Computed values

initially bare TiN(100), then modified (N replaced by O: 2.8 per nm²), recoil ejection of TiO from the surface, kick along the outward normal to the group TiO as a whole with ligands that it shared with its neighbours, which has 3 Ti-N, 1 Ti-O and 4 O-Ti bonds to the surface and whose Ti lies 0.22 Å below the highest atom, 0.71 nm² cell at 0 K, one trajectory after a recoil of 11.07 eV; r2SCAN molecular dynamics; upward displacement of the TiO after 9.24 fs 0.52 Å; upward displacement of the TiO after 19.42 fs 1.05 Å; upward displacement of the TiO after 30.68 fs 1.56 Å; upward displacement of the TiO after 43.76 fs 2.05 Å; upward displacement of the TiO after 59.07 fs 2.52 Å; upward displacement of the TiO after 78.57 fs 3.03 Å